We ran vdW-DF3-opt2 on AuCu (I41/amd) and found that its density of states within about 0.2 eV of the Fermi level is 0.286 states/eV per atom and its mean Fermi velocity is 11.33 10⁵ m/s.

We ran HSE06 on a Sb substitutional on Te (Sb<sub>Te</sub>) (site 2 of 2) in rhombohedral KZrTe<sub>2</sub> (R3m) (1 in 14) and found that its density of states within about 0.4 eV of the Fermi level is 0.409 states/eV per atom.

We ran AM05 on a (100)-oriented surface of tetragonal Cs<sub>2</sub>VOF<sub>5</sub> (I4mm) (12.4 Å film) and found that its calculated band gap is 2.69 eV.

We ran HSE06 on a (010)-oriented surface of monoclinic Cd<sub>3</sub>ZnS<sub>3</sub>Te (Cm) (4.1 Å film) and found that its calculated band gap is 3.35 eV.

When a C substitutional on B (C<sub>B</sub>) in monoclinic Ba<sub>2</sub>AgB<sub>2</sub>O<sub>6</sub> (C2/m) (1 in 6) is calculated with r2SCAN (remark: doubtful), the substitution energy is 1.78 eV.

When neutral O at an interstitial site (O<sub>i</sub>) in hexagonal LaBr<sub>3</sub> (24-atom cell, Br-rich) is calculated with HSE06 (remark: doubtful: it includes the strain energy of another functional's geometry), the formation energy is 0.36 eV.

When a (11-20)-oriented surface of trigonal CdBiSb (P3m1) (12.8 Å film) is calculated with PBEsol, the work function is 4.30 eV.

When orthorhombic BaSrMgAs<sub>2</sub> (Cmc2<sub>1</sub>) is calculated with PBEsol, the formation energy is -1.09 eV/atom.